Computed values

- amorphous InGaZnO4 (cooled at 270 K/ps), O atom (neighbours Ga at 1.87 Å (which has 4 O), Ga at 2.04 Å (5 O), Zn at 2.24 Å (5 O), In at 2.25 Å (6 O), Zn at 2.48 Å (3 O); 3.72 Å from the defect) at an O vacancy (charge 0; the missing O was bonded to 1 In and 2 Zn; nearest metals Zn at 1.4 Å, In at 1.7 Å, Zn at 1.8 Å, In at 3.2 Å and Zn at 3.5 Å): LAK with a full core hole on r2SCAN geometries (remark: such values missed their lab check; a learned potential made the glass; the structure isn't a minimum in HSE06) O K-edge absorption onset shift relative to the same atom without the defect -0.20 eV, defect-induced shift of the same atom's O K-edge absorption centroid 0.00 eV